formula, system, theory, remark, result
InGaZnO4 in a low-density amorphous state at 5.24 g/cm³, "O atom (neighbours Ga at 1.84 Å (which has 4 O), Zn at 1.94 Å (4 O), In at 2.05 Å (3 O); 3.66 Å from the defect) at an O vacancy holding one H (charge 0; as H on metal; the missing O was bonded to 2 In and 2 Zn; nearest metals Zn at 1.8 Å, Zn at 2.0 Å, Ga at 3.3 Å, In at 3.3 Å and In at 3.4 Å)", LAK on r2SCAN geometries, not checked against measurements; a learned potential made the glass; it may ionize in a larger cell; this form is never the stable one in HSE06, isotropic ¹⁷O hyperfine constant a_iso -78.0 MHz; smallest-magnitude principal component of the oxygen-17 hyperfine interaction -62.0 MHz; ¹⁷O hyperfine tensor eigenvalue of second-largest magnitude -63.0 MHz; ¹⁷O hyperfine principal value (largest in magnitude) -109 MHz
clean monoclinic HfO2(001), "ordered monolayer of the carboxylic acid C13H10O2 (R-COOH → RCOO* + H*, R = biphenyl-4-yl, H* on a surface anion), 3.79 molecules per square nanometre, with 2 in the computational cell", r2SCAN+rVV10 on rev-vdW-DF2 geometries, this kind of calculation missed its lab check; such changes were mostly too negative; the surface may rebuild to a lower form; includes a rearrangement of the surface, "ΔΦ (vacuum level shift, no band bending) -2.49 eV"
gas-phase oxidative addition Rh(EtCp) + CH3OH → RhH(CH3O)(EtCp), -, ωB97M-V//ωB97X-D3(BJ), -, Eckart tunnelling correction κ at 100 °C for the highest transition state in the singlet channel 2.4; Eckart tunnelling correction κ at 200 °C for the highest transition state in the singlet channel 1.7; Eckart tunnelling correction κ at 300 °C for the highest transition state in the singlet channel 1.5; Eckart tunnelling correction κ at 400 °C for the highest transition state in the singlet channel 1.3
N dangling bond (backed by two Si) with added F near the interface of Si3N4 on the polar faces of GaN, "Ga-face (0001) GaN/a-Si3N4 interface 1, 2.7 Å into the Si3N4", TASK, one site in one model; one charge is only metastable; the glass itself may hold the carrier; a lower structure may be missing; the passivant doesn't stay bonded at the defect; the defect moves or rebonds away from this site; the same calculation in HSE06 missed its lab check, "ε(0/-1) − E_VBM, GaN 0.08 eV"
hydroxylated m-ZrO2(001) with 7.5 bridging OH groups per nm², "reaction O-H* + Ta(NtBu)(NEt2)3 → O-Ta(NtBu)(NEt2)2* + HNEt2 (first ligand exchange), 1.07 nm² slab cell", r2SCAN+rVV10, crowded by its periodic images, QTAIM (Bader) charge of the reacting H atom at the transition state 0.61 e; QTAIM (Bader) charge of the reacting Ta atom at the transition state 2.54 e; QTAIM (Bader) charge of the reacting N atom at the transition state -1.23 e
hydroxyl-terminated hexagonal La2O3(0001) with a surface OH density of 10.0 nm⁻², "band of the Mo-O stretch of O bonded to La and Mo (one mode per cell) at the reacting site after the step O-H* + MoO2Cl2 → O-MoO2Cl* + HCl, lateral cell size 1.2 nm²", GGA-PBEsol, "not checked against measurements; one of several forms of this termination; the product may have lower forms; rough, from few k-points", IR intensity per cell summed over both in-plane directions 270 km/mol
a-InZnO (In:Zn = 1:1), "O atom (bonded to 1 In and 3 Zn; 3.53 Å from the defect) at an O vacancy (charge +2; the missing O was bonded to 2 In and 2 Zn; nearest metals In at 2.2 Å, Zn at 2.3 Å, Zn at 2.5 Å, In at 2.7 Å and Zn at 2.9 Å)", r²SCAN, such values missed their lab check; a learned potential made the glass; includes a lasting rearrangement of the glass, C_Q (e²qQ/h) of ¹⁷O -2.63 MHz; quadrupole asymmetry parameter η 0.71
grain-boundary diffusion of H in the Σ9 (114)[1-10] symmetric tilt boundary of bcc W, -, r²SCAN, this method missed its lab check, interstitial H migration energy along [1-10] 0.24 eV; interstitial H migration energy along [22-1] 1.12 eV